Simulation summary

formula & case & functional & remark & bond length C-H [Å] & height above the adsorbate-free surface's top heavy atom [Å] \\
\hline
α-cristobalite SiO2(101) with 4.9 single silanols per nm² & C atom (in C6H17N2OZr; bonded to 3 H and N; C-N 1.45 Å) of the adsorbed product of the step O-Zr(NEtMe)3* + H2O → O-Zr(NEtMe)2(OH)* + HNEtMe (earlier: Zr(NEtMe)4 binds at O-H and loses NEtMe as HNEtMe), coverage 0.61 per nm² & r²SCAN+rVV10 & the product may have lower forms & 1.10 & 3.2 \\